First-principles data

Formula	System	Functional	Remark	Binding energy E$_b$ of the fluorine 1s level with respect to the vacuum level of the surface without adsorbates (calibrated to one measured line) [eV]
clean m-HfO$_2$(-111)	F atom (bonded to C; F-C 1.36 Å; one of 4 alike) of intact adsorbed hexafluorobutadiene, θ = 0.76 nm⁻²	PBEsol ΔSCF on r2SCAN+rVV10 geometries	its lab check passed, but had no case like this; at best metastable, as a reacted form is lower	692.05